[PBEsol ΔSCF on r²SCAN+rVV10 geometries] α-cristobalite SiO2(101) slab with single (Q3) silanols at a coverage of 4.9 nm⁻², C atom (in C9H17HfN2O3; bonded to H and 2 C; C-C 1.34 to 1.48 Å) of the adsorbed product of the step O-Hf(C5H5)(NMe2)2* + O3 → O-Hf(NMe2)2(C5H5O3)* (earlier: HfCp(NMe2)3 binds at O-H and loses NMe2 as HNMe2), adsorbate coverage of 0.61 per nm² (remark: not checked against measurements; the product may have lower forms): C 1s CLS (zero at C attached to H, 2 C and Hf in gas-phase Hf(C5H5)(NMe2)3) = 0.07 eV
[r²SCAN ΔSCF on HSE06 geometries] SiO2 on 4H-SiC(11-20), C atom (bonded to 3 Si at 1.77 to 1.78 Å; 2.1 Å from the defect's centre; 6.7 Å into the 4H-SiC from the other interface) at a Si vacancy (charge -3; spin moment 1 μB; 6.8 Å into the 4H-SiC from the interface) in a stack (remark: atoms' shifts narrowly missed their lab check; one small model of the interface; the mean of any spin-split line): C 1s core-level shift relative to the same atom in the defect-free structure = -3.07 eV
[r²SCAN ΔSCF on r²SCAN+rVV10 geometries] clean monoclinic HfO2(-111) slab, C atom (in C11H10Co2O5; bonded to O and Co; one of 4 alike) of the adsorbed product of the step CCTBA → CO* + C11H10Co2O5* (CCTBA dissociates at its Co-C bond), adsorbate coverage of 0.76 per nm² (remark: not checked against measurements; the product may have lower forms; less sure, as electrons probably drifted into a level that the hole pulls down): core-level C 1s binding-energy shift (relative to C bonded to O and Co in gaseous CCTBA, a mean over 6 such atoms) = -0.63 eV, final-state (screening) part of the C 1s shift (relative to C bonded to O and Co in gaseous CCTBA, a mean over 6 such atoms) = -1.01 eV
[HSE06 ΔSCF on r²SCAN+rVV10 geometries] chlorinated α-Al2O3(0001), with 5.1 terminal Cl and 5.1 bridging OH per nm², C atom (in C4H10AlO; bonded to H, O and 2 C) of the adsorbed product of the step O-H* + AlMe2(OiPr) → O-AlMe(OiPr)* + CH4, coverage 0.73 per nm² (remark: not checked against measurements; the product may have lower forms): C 1s XPS chemical shift vs. C bonded to H, O and 2 C in gaseous dimethylaluminium isopropoxide = 1.07 eV